Computed values

Task: estimate the HSE06 result for rhombohedral As2 Be1 K4 (No. 166).
Answer: computed VBM–CBM gap 1.61 eV

Q: What does r2SCAN+rVV10 give for BaMnSi (P4/nmm)?
A: The maximum atomic magnetic moment μ$_{max}$ is 3.92 μB, the spontaneous magnetization is 0.00 T, the absolute value of the spin polarization at E$_{F}$ is 0.0 % and the lowest energy among non-FM spin configurations, referenced to FM is -232 meV per magnetic atom.

Q: What does r2SCAN+rVV10 give for monoclinic Ag1 C2 I1 Sc4 (No. 10)?
A: The volumetric mass density is 5.08 g/cm³, the ΔE vs. competing phases is 70 meV per atom, the atomization energy per atom is 5.27 eV atom⁻¹ and the electronic DOS g(E$_{F}$) is 0.49 per eV per atom.

Q: What does r2SCAN+rVV10 give for tetragonal F1 O2 W1 (No. 123)?
A: The volumetric mass density is 6.81 g/cm³, the ΔE vs. competing phases is 114 meV per atom, the atomization energy per atom is 6.09 eV atom⁻¹ and the electronic DOS g(E$_{F}$) is 0.33 per eV per atom.